compound; space group; case; functional; result; experiment
TaS2Cl2; C2/m; -; r2SCAN+rVV10; "density 4.88 g/cm³; cohesive energy 4.66 eV/atom"; -
AuAs4; P21/c; -; r²SCAN; net moment 0.00 μB/atom; -
tetrarooseveltite (BiAsO4); -; -; r²SCAN; "density 7.61 g/cm³; energy above competing phases -136 meV/atom; cohesive energy 4.18 eV/atom"; density 7.64 g/cm³ (tetrarooseveltite, scheelite type, from X-ray cell)
SrCaPdO3; Imm2; (110) surface; r2SCAN+rVV10; surface energy 1.22 J/m2; -
Tl3BO3; P63/m; interstitial H; r2SCAN+rVV10, against HSE06's band edges; "interstitial hydrogen's donor level below the conduction-band bottom 0.45 eV; defect's acceptor level, above the valence-band top 1.61 eV; defect's deepest level, from the nearer band edge 0.45 eV"; -
TaON; P21; -; r²SCAN; "shear modulus 123 GPa; Young's modulus 312 GPa"; -
L12 U3Si(211) surface; -; -; PBE; work function 3.52 eV; -
MoSBr; F-43m; -; r²SCAN; computed band gap 1.09 eV; -